Relaxed structures from a DFT study of one impact of a neutral 5 eV Cl atom on bare Mo(110); incident along the normal, on a line that passes 0.87 Å from Mo at the top and 0.84 Å from Mo 2.1 Å below the top

They can include metastable forms, forms that only their symmetry keeps from distorting, and reference structures, such as a clean host or a free molecule. Many lattices were held, and may come from another functional. Learned potentials proposed many of the starting structures, and made any amorphous part.

A slab after an impact (1 Cl and 130 Mo atoms), relaxed in r2SCAN with the first 26 atoms held:
131
Lattice="8.5316 -10.7249 0 13.7454 4.0218 0 0 0 22.8" pbc="T T F"
Mo 9.954 -10.055 2
Mo 7.584 -8.714 2
Mo 12.797 -8.714 2
Mo 10.428 -7.373 2
Mo 15.641 -7.373 2
Mo 8.058 -6.033 2
Mo 13.271 -6.033 2
Mo 18.485 -6.033 2
Mo 5.688 -4.692 2
Mo 10.902 -4.692 2
Mo 16.115 -4.692 2
Mo 3.318 -3.352 2
Mo 8.532 -3.352 2
Mo 13.745 -3.352 2
Mo 18.959 -3.352 2
Mo 6.162 -2.011 2
Mo 11.375 -2.011 2
Mo 16.589 -2.011 2
Mo 3.792 -0.67 2
Mo 9.006 -0.67 2
Mo 14.219 -0.67 2
Mo 6.636 0.67 2
Mo 11.849 0.67 2
Mo 9.479 2.011 2
Mo 14.693 2.011 2
Mo 12.323 3.352 2
Mo 11.375 -9.387 4.119
Mo 9.006 -8.045 4.117
Mo 14.221 -8.042 4.117
Mo 6.635 -6.704 4.118
Mo 11.85 -6.705 4.118
Mo 17.065 -6.704 4.117
Mo 4.265 -5.361 4.116
Mo 9.48 -5.363 4.116
Mo 14.693 -5.362 4.116
Mo 19.908 -5.364 4.118
Mo 7.109 -4.021 4.115
Mo 12.324 -4.022 4.119
Mo 17.537 -4.023 4.117
Mo 4.741 -2.679 4.117
Mo 9.954 -2.681 4.116
Mo 15.166 -2.679 4.115
Mo 2.369 -1.339 4.118
Mo 7.585 -1.341 4.119
Mo 12.797 -1.34 4.118
Mo 0 -0.002 4.124
Mo 5.213 0.001 4.117
Mo 10.429 0.003 4.118
Mo 15.64 0.001 4.118
Mo 8.058 1.339 4.118
Mo 13.272 1.344 4.119
Mo 10.902 2.682 4.119
Mo 9.952 -10.054 6.371
Mo 7.585 -8.715 6.366
Mo 12.797 -8.722 6.366
Mo 10.429 -7.372 6.358
Mo 15.641 -7.375 6.364
Mo 8.057 -6.037 6.363
Mo 13.275 -6.033 6.363
Mo 18.485 -6.032 6.36
Mo 5.684 -4.69 6.355
Mo 10.901 -4.691 6.359
Mo 16.117 -4.69 6.36
Mo 8.53 -3.354 6.361
Mo 13.746 -3.352 6.359
Mo 18.959 -3.351 6.361
Mo 3.315 -3.348 6.36
Mo 6.16 -2.012 6.359
Mo 11.374 -2.012 6.361
Mo 16.588 -2.01 6.359
Mo 3.793 -0.671 6.361
Mo 9.007 -0.671 6.364
Mo 14.218 -0.666 6.362
Mo 6.637 0.671 6.36
Mo 11.847 0.673 6.36
Mo 9.481 2.01 6.363
Mo 14.692 2.015 6.374
Mo 12.321 3.353 6.37
Mo 11.386 -9.365 8.594
Mo 9.009 -8.048 8.616
Mo 14.225 -8.039 8.609
Mo 6.634 -6.702 8.6
Mo 11.846 -6.7 8.599
Mo 17.063 -6.697 8.606
Mo 4.267 -5.362 8.602
Mo 9.481 -5.365 8.602
Mo 14.693 -5.36 8.604
Mo 19.907 -5.362 8.614
Mo 7.111 -4.025 8.599
Mo 12.326 -4.022 8.604
Mo 17.537 -4.018 8.602
Mo 4.738 -2.691 8.598
Mo 9.952 -2.685 8.607
Mo 15.169 -2.674 8.601
Mo 2.367 -1.33 8.625
Mo 7.585 -1.341 8.604
Mo 12.797 -1.344 8.6
Mo 0 0.001 8.632
Mo 5.216 -0.011 8.615
Mo 10.433 0.001 8.608
Mo 15.635 0.002 8.603
Mo 8.053 1.336 8.613
Mo 13.266 1.351 8.628
Mo 10.88 2.685 8.598
Mo 7.554 -8.666 10.726
Mo 12.785 -8.71 10.707
Mo 10.412 -7.387 10.723
Mo 15.645 -7.371 10.724
Mo 8.059 -6.025 10.73
Mo 13.268 -6.03 10.714
Mo 18.496 -6.03 10.729
Mo 5.699 -4.701 10.722
Mo 10.909 -4.695 10.731
Mo 16.111 -4.681 10.718
Mo 13.748 -3.355 10.728
Mo 3.322 -3.344 10.728
Mo 8.531 -3.345 10.712
Mo 18.943 -3.334 10.734
Mo 6.175 -2.023 10.731
Mo 11.376 -2.032 10.712
Mo 16.586 -2.013 10.718
Mo 3.81 -0.695 10.697
Mo 8.998 -0.666 10.73
Mo 14.206 -0.657 10.729
Mo 6.64 0.66 10.72
Mo 11.841 0.65 10.712
Mo 9.491 2.019 10.712
Mo 9.932 -10.017 10.777
Mo 14.725 1.941 10.773
Mo 12.308 3.403 10.772
Cl 14.064 3.395 12.687
